DFT results

According to r2SCANh, ordered Cd0.4Zn0.6S0.6Se0.4 in #160 (ε_[0001] = -1.5%, uniaxial) has a calculated smallest direct gap of 2.415 eV. According to LAK, double perovskite Cs2AgAsCl6 has a calculated smallest direct gap of 2.770 eV. According to PBE0@PBE, Ta3NbO10 in Amm2 (at 4.5 GPa) has a calculated smallest direct gap of 5.682 eV. At the HSE06@PBE level, K3Au3Sb2 in #166 shows a calculated smallest direct gap of 1.559 eV. At the DFT (PBE) level, AgAlB4C4 in #10 (+1% axial strain along [001] at fixed cross-section) shows a calculated smallest direct gap of 0.425 eV. At the HSE06@PBE level, ordered Ge0.25Si0.75 in #146 shows a calculated smallest direct gap of 1.358 eV. According to DFT (PBEsol), CuAlSi2O6 in #15 has a calculated smallest direct gap of 2.775 eV. At the HSE06 hybrid DFT level, LiCaSb in #129 (+1% biaxial strain parallel to (001)) shows a calculated smallest direct gap of 1.527 eV.